Computed values

Within r²SCAN, YPd4Ge2 (P42/mnm) is found to have a Ge 4p orbital occupancy per atom of 2.9 and a centroid of the occupied Ge 4p PDOS (EF = 0) of -3.82 eV.
BaRuAuP (#129) was studied in r²SCAN, where its calculated energy band gap equals 0.0 eV.
Zr2Pt2Bi (#127) was studied in r²SCAN, where its ρλ product along the least favorable axis equals 18.1 ×10⁻¹⁶ Ω m².
ScTi2Co2 (#139) was studied in r²SCAN, where its real part of the dielectric function at 633 nm equals 7.0 and its ε2 at 633 nm equals 22.
Within r²SCAN, Ca2Ni3ZnP4 (#115) is found to have a wavelength of the dip in reflectivity of 500 nm and a reflectivity at the dip of 29 %.
Hf2SnF11 (#72) was studied in r²SCAN, where its hull distance equals 112 meV atom⁻¹, its cohesion energy equals 5.38 eV atom⁻¹, its crystallographic density Dx equals 5.73 g/cm^3 and its SOC-corrected formation energy equals -3.538 eV atom⁻¹.
Within r²SCAN, Mn3Sn2Se2 (#166) is found to have a spontaneous magnetization of 0.28 T and a spin polarization at the Fermi level of -13 %.
Within HSE, FeInCrF6 (C2) is found to have a magnitude of the largest Fe magnetic moment within atomic spheres of 3.51 Bohr magnetons and a magnitude of the largest Cr magnetic moment within atomic spheres of 2.44 Bohr magnetons.